Computed values

1. bare Ru(0001) surface, band of the up-and-down vibration of H bonded to three Ru (one mode per cell) at the reacting site after the step NMe2* → MeN=CH2* + H* (earlier: NMe2 is adsorbed alone), 1.0 nm² surface cell: rev-vdW-DF2 (remark: such values missed their lab check in r2SCAN+rVV10; the product may have lower forms) harmonic wavenumber 1167 1/cm
2. hydroxylated (0001) face of La2O3 in the hexagonal phase with an areal density of 10.0 OH per nm², band of the bend of OH bonded to three La (mixed with the antisymmetric La-O stretch of O bonded to Hf and three La; skeletal bend at La bonded to eight O; the 4th highest in wavenumber of 4 such; one mode per cell) at the reacting site before the step O-H* + O-HfCl3* → (O)2HfCl2* + HCl (earlier: HfCl4 binds at O-H and loses Cl as HCl), 1.2 nm² surface cell: rev-vdW-DF2 (remark: such values missed their lab check in r2SCAN+rVV10; one of several forms of this termination; less sure, as it couples to atoms that were held) harmonic wavenumber 412 1/cm
3. hydroxylated (101) face of α-cristobalite SiO2 with 4.9 OH nm⁻² present as single silanols, band of the torsion of OH bonded to Si (one mode per cell) at the reacting site after the step Hf-O-H* + SiMe3(NMe2) → Hf-O-SiMe3* + HNMe2 (earlier: HfCl4 binds at O-H and loses Cl as HCl, then H2O replaces the grafted group's Cl with OH, releasing HCl (three times)), 1.6 nm² surface cell: rev-vdW-DF2 (remark: such values missed their lab check in r2SCAN+rVV10; another conformer than in r2SCAN+rVV10; the product may have lower forms) harmonic wavenumber 784 1/cm
4. hydroxyl-covered (0001) face of alpha-Al2O3 with 15.3 bridged OH groups/nm², band of the rock of CH3 bonded to Si (mixed with the antisymmetric Si-C stretch of CH3 bonded to Si; the 3rd highest in wavenumber of 3 such; 2 modes per cell) at the reacting site before the step O-SiMe3* + Al2Me6 → O-Al2Me5* + SiMe4 (earlier: SiMe3(NMe2) binds at O-H and loses NMe2 as HNMe2), 1.4 nm² surface cell: r2SCAN+rVV10 (remark: such values missed their lab check in r2SCAN+rVV10) intensity-weighted centroid of the harmonic frequencies 660 1/cm, harmonic band position after H → D exchange 507 1/cm
5. diamond-cubic Ge, Al on a lattice site adjacent to Sb on a lattice site, at the measured lattice, charge 0, C3v symmetry, local vibrational mode: the 2nd highest of 2, mainly a stretch of Sb-Al: DFT (PBEsol) harmonic frequency calculated in the 64-atom host supercell with one k-point 320 1/cm
6. bare Mo(110) surface, band of the Ti-Cl stretch of Cl bonded to Mo and Ti (one mode per cell) at the reacting site after the step TiCl2* → TiCl* + Cl* (earlier: TiCl4 dissociates at its bond to Cl, then the fragment gives Cl to the face), 1.1 nm² surface cell: r2SCAN+rVV10 (remark: such values missed their lab check in r2SCAN+rVV10; the product may have lower forms) harmonic wavenumber 335 1/cm
7. wurtzite AlN [P63mc], Ge substituting for Al adjacent to interstitial N, charge -2, Cs symmetry, local vibrational mode: the 2nd highest of 2: PBEsol at r2SCAN's lattice (remark: may lie within the host's longitudinal optical band) harmonic wavenumber 923 1/cm
8. β-Si3N4(0001) with 6.0 NH2 and 6.0 NH per nm², band of the bend of NH bonded to two Si (mixed with the bend of CH bonded to two C and Ru; 2 modes per cell) at the reacting site after the step N-H* + Ru(EtCp)(dmpd) → N-Ru(EtCp)* + Hdmpd (dmpd = 2,4-dimethylpentadienyl), 1.5 nm² cell: DFT (PBEsol) (remark: such values missed their lab check in r2SCAN+rVV10; the product may have lower forms) intensity-weighted centroid of the harmonic frequencies 1174 1/cm
9. amorphous InGaZnO4 with 6.9 OH per nm², band of the O-H stretch of weakly hydrogen-bonded OH bonded to two Zn (one mode per cell) at the reacting site after the step O-H* + O-AlCl2* → (O)2AlCl* + HCl (earlier: AlCl3 monomer binds at O-H and loses Cl as HCl), 1.2 nm² cell: DFT (PBEsol) (remark: such values missed their lab check in r2SCAN+rVV10; one small patch, and a learned potential made the glass; other bonds also changed, which the equation doesn't show; the product may have lower forms) harmonic wavenumber 3441 1/cm
10. hexagonal GaN, As substituting for N adjacent to Be substituting for Ga, charge +1, Cs symmetry, local vibrational mode: the 6th highest of 7, in a phonon gap: DFT (r2SCAN) (remark: its lab check passed, but had no case like this; the structure may be metastable in r2SCAN; the structure changed as it relaxed) harmonic wavenumber 394 1/cm
11. polar orthorhombic HfO2 [Pca21], N substituting for O adjacent to Sc substituting for Hf, charge +1, at a 3-fold site of O, C1 symmetry, local vibrational mode: the only one, mainly a stretch of O-N: PBEsol at r2SCAN's lattice (remark: its lab check passed, but had no case like this) harmonic wavenumber 970 1/cm
12. bare Ir(111) surface, band of the Ir-H stretch of IrH bonded to 9 Ir (one mode per cell) at the reacting site before the step Br* + H* → HBr (earlier: HBr dissociates at a bond to H), 1.0 nm² surface cell: r2SCAN+rVV10 (remark: such values missed their lab check in r2SCAN+rVV10) harmonic wavenumber 2190 1/cm, anharmonic wavenumber ν̃_anh (Morse approximation) 2106 1/cm, harmonic band position after H → D exchange 1553 1/cm
13. cubic In2O3, Al substituting for In adjacent to N substituting for O, charge +2, C1 symmetry, local vibrational mode: the 2nd highest of 3 found about its light atoms, shared by the defect's Al and N: PBEsol at r2SCAN's lattice (remark: its lab check passed, but had no case like this) harmonic wavenumber 664 1/cm
14. (110)-oriented silicon with hydrogen surface termination outside the reaction site, band of the antisymmetric B-H stretch of BH2 bonded to two Ge (one mode per cell) at the reacting site after the step B2H6(g) → BH3* + BH3(g) (at two bonded surface atoms (bare Ge and bare Ge)), 1.3 nm² surface cell: r2SCAN+rVV10 (remark: the product may have lower forms) harmonic wavenumber 2658 1/cm, anharmonic wavenumber ν̃_anh (Morse approximation) 2556 1/cm, harmonic band position after H → D exchange 1992 1/cm
15. HfZrO4 [Pc], La on Zr's site next to interstitial H, polar orthorhombic phase, Hf and Zr in alternate (001) planes, charge -2, C1 symmetry, local vibrational mode: the 3rd highest of 3: HSE06 at r2SCAN's lattice harmonic frequency calculated in the 96-atom host supercell with one k-point 1143 1/cm